First-principles data

Q: What does DFT (r2SCAN) give for H6IrKPb in F-43m?
A: The formation energy is -0.21 eV per atom.

Task: estimate the r2SCAN+rVV10 result for B2 PdAl in Pm-3m.
Answer: formation energy -0.89 eV per atom
Experiment gives PdAl (phase not stated) a formation enthalpy of -180 kJ/mol, or -0.95 eV/atom.